First-principles data

[r2SCAN] Hf2C (0001) in P-3m1, #164: γ_surf = 1.85 J/m2
[r2SCAN] Ba2CN2F2 (01-12) in P-3m1, #164: γ_surf = 0.43 J/m2
[r2SCAN] orthorhombic Ta2CaO6 (001): γ_surf = 1.13 J/m2
[r2SCAN] Pd2Mg (010) in Pnma, #62: γ_surf = 1.44 J/m2
[r2SCAN] SnIn4Se8 (01-12) in R3m, #160: γ_surf = 0.18 J/m2
[r2SCAN] Ca3ZnAl4O10 in Pca21, (201) surface (remark: perhaps lowered by a distortion): γ_surf = 1.41 J/m2
[r2SCAN] Heusler AlTiZr2 (110): γ_surf = 1.75 J/m2
[r²SCAN+rVV10] In3AsSe3 (010) in Cm, #8: γ_surf = 0.55 J/m2